DFT results

Formula, Symmetry, System, Theory, Donor level below the CBM [eV], Acceptor transition level relative to the valence band maximum [eV], "min(ET − EV, EC − ET) for the deepest defect level [eV]", Formation energy of H_i⁺ at the VBM [eV]
kesterite SnBeCu2Se4, -, point defect H_i, "r²SCAN+rVV10, against HSE06's band edges", 0.22, 1.01, 0.22, 1.11
tetragonal SnAl2ZnAs4, I-4, point defect H_i, "r²SCAN+rVV10, against HSE06's band edges", 0.59, 0.94, 0.59, 0.95